DFT results

crystal & space group & method & mean atomic volume [Å3/atom] \\
\hline
AsGa$_2$AlN$_4$ & #115 & GGA-PBEsol & 12.1 \\